DFT results

1. decomposition step of surface-bound cyclic CH2CH2CH2CH2CH2CH2CH2CH to cyclic CH2CH2CH2CH2CH2CH2CHCH plus adsorbed H on Ir(100): harmonic transition-state theory on r2SCAN+rVV10//rev-vdW-DF2 (remark: the same calculation in rev-vdW-DF2 missed its lab check on barriers) base-10 logarithm of the forward reaction rate constant in s⁻¹ at 200 °C 12.5, base-10 logarithm of the forward reaction rate constant in s⁻¹ at 300 °C 12.5, base-10 logarithm of the forward reaction rate constant in s⁻¹ at 400 °C 12.6, log10 of the reverse rate constant in s⁻¹ at 300 °C, per site at unit coverages 4.2